According to rev-vdW-DF2, the reaction Cu(P(CH3)3)(Cp)* → Cu(Cp)* + P(CH3)3* on Al-terminated θ-CuAl2(001) (remark: this method puts whole depositions too far uphill) has a reaction energy (each species adsorbed separately) of -0.46 eV.
According to ωB97X-D3(BJ), gaseous ZnHPh⁺ (doublet, cation of: hydrido(phenyl)zinc) has a zero-point energy of 2.590 eV.
According to r2SCAN+rVV10//rev-vdW-DF2, Ru(0001) with adsorbed cyclo-C(CHCH2)CHCHCHCH (remark: the same calculation in rev-vdW-DF2 missed its lab check) has a formation energy (against CH4(g) and H2(g)) of 5.35 eV.
At the r2SCAN meta-GGA level, V_N near the SiO2/Si3N4 interface (4.6 Å into the amorphous Si3N4 from interface 1, at a site bonded to 3 Si, Fermi level at the VBM of amorphous Si3N4, against N2 molecules) (remark: one site in one model; not checked against measurements) shows a formation energy (charge 0) of 3.66 eV, a formation energy (charge -1) of 6.22 eV and a formation energy (charge -2) of 9.23 eV.
At the harmonic transition-state theory on RPBE//rev-vdW-DF2 level, COH* → OH* + C* on Si-terminated TaSi2(10-12) (remark: the surface itself rearranges) shows a log10 of the backward rate constant in s⁻¹ (300 °C, per site at unit coverages) of -0.3.
According to r2SCAN-D4/SMD//B3LYP-D4 with 12 explicit outer waters, the formation of [Pb(NO3)(H2O)4]⁺ from [Pb(H2O)6]²⁺ and NO3⁻ with release of 2 H2O in aqueous solution (ligand, in any protonation state: nitrate) (remark: the same calculation in ωB97M-V/SMD missed its lab check; the method's mean absolute error on like measurements is 1.9 log units) has a log10 of the binding constant at 25 °C of 0.7.
At the PBE0-D3(BJ)//ωB97X-D3(BJ) level, dissociative electron attachment to gas-phase MoO(NH2) producing MoO⁻ and NH2 (remark: not checked against measurements; a ground state's spin is unsure) shows a thermochemical threshold energy at 0 K of 2.99 eV.
At the RPBE ΔSCF on r2SCAN+rVV10 geometries level, an N atom (in C2H7N, which has no bond to the surface; bonded to H and 2 C) of reacted Sn(NMe2)4 (split into C6H20N3Sn (with H2 from the slab, with no bond to the surface) and C2H7N (with H from the slab, with no bond to the surface)) on TiN(111) covered by 2/3 ML O + 1/3 ML OH, both on the N sites that continue the bulk lattice (coverage 1.08 per nm²) (remark: not checked against measurements; an idealized termination; other products may be lower; the hole is probably overscreened in this small cell) shows a core-level N 1s binding-energy shift (relative to N bonded to 2 C and Sn in gaseous Sn(NMe2)4, after adding the adsorbate-free surface's work function) of -0.23 eV.
At the r2SCAN meta-GGA level, C-doped InAs (F-43m, 2.8×10²⁰ cm⁻³, 1.56% of As sites substituted) (periodic array of neutral dopants, at the undoped r2SCAN+rVV10 lattice, no spin-orbit coupling) (remark: the same calculation in HSE06 missed its lab check) shows a rise of the absorption edge (undoped host with as many holes in rigid bands) of 0.247 eV, an optical effective mass (undoped host with as many holes in rigid bands) of 0.468 m_e and a unscreened plasma energy (undoped host with as many holes in rigid bands) of 0.904 eV.
According to r2SCAN+rVV10//rev-vdW-DF2, the reaction RuCp2* → Ru(Cp)* + (Cp)* on Al-terminated RuAl(100) (remark: this method puts whole depositions too far uphill) has a reaction energy (each species adsorbed separately) of -1.60 eV.
At the CCSD(T)//ωB97X-D3(BJ) level, the gas-phase dissociation PdI → Pd + I (remark: not checked against measurements; includes a large, rough spin-orbit shift) shows a bond dissociation energy at 0 K of 2.04 eV.
According to HSE06 hybrid DFT, Cr in an interstitial position in B-tantala in C2/c (remark: a lower state may be missing; less sure for a partly filled d or f shell; the host's gap is unsure; this method missed its lab check) has a transition level above valence band (+5/+4) of 0.61 eV, a transition level below conduction band (+5/+4) of 4.15 eV, a transition level above valence band (+4/+3) of 1.18 eV, a transition level below conduction band (+4/+3) of 3.58 eV, a transition level above valence band (+3/+2) of 4.23 eV and a transition level below conduction band (+3/+2) of 0.53 eV.
At the r2SCAN+rVV10 level, the etch step (*O)3SiH + HF(g) + H2O(g) → (*O)3SiF + H2(g) + H2O(g) (HF replacing H, with H2O as the proton's relay) on SiO2(101) surface in the α-cristobalite phase with a silanol number of 4.9 OH/nm² (single silanols) (1.63 nm² cell) shows a Si-F distance at the transition state (a bond that the reaction forms) of 1.80 Å, a O-H distance at the transition state (a bond that the reaction forms) of 1.00 Å, a H-H distance at the transition state (a bond that the reaction forms) of 1.34 Å, a F-H distance at the transition state (a bond that the reaction breaks) of 1.60 Å, a O-H distance at the transition state (a bond that the reaction breaks) of 1.03 Å and a Si-H distance at the transition state (a bond that the reaction breaks) of 1.55 Å.
At the r2SCAN+rVV10 level, wurtzite-structure AlN with 6.25% cation-site occupancy by hafnium and 2.08% charge-compensating metal-site vacancies ((0001) film at -3% biaxial strain, one quasi-random Al44Hf3N48 cell) shows a volume per cation site of 20.42 Å³, a c/a ratio of 1.671, a mean internal parameter u of 0.3768 and a mean in-plane stress (positive if tensile) of -14.7 GPa.
According to HSE06-D3(BJ)//r2SCAN+rVV10 with a ωB97M-V cluster correction, the etch step (*Ge)GeF3 + HCl(g) → *GeH + GeClF3(g) (HCl breaking the last Ge-Ge back bond; once the site has reacted with 2 HF) on Ge(100)-(2×1), with one H on each dimer atom (1.28 nm² cell) (remark: not checked against measurements; may include the relief of strain in an etched pit; other bonds change too) has a reaction energy (from the separated reactants to the separated products) of 1.43 eV and a reaction energy (from the separated reactants to the adsorbed products, before desorption) of 1.01 eV.
According to DFT (PBEsol), the band of the antisymmetric N-C stretch of CH3 bonded to N (mixed with the rock of CH3 bonded to N; 2 modes per cell) at the reacting site after the step Si-H* + HfCp(NMe2)3 → Si-Hf(C5H5)(NMe2)2* + HNMe2 on 2×1-reconstructed (100) face of silicon with one hydrogen atom chemisorbed on every dimer atom (1.2 nm² cell) (remark: the product may have lower forms) has a harmonic wavenumber (intensity-weighted mean) of 1172 cm-1.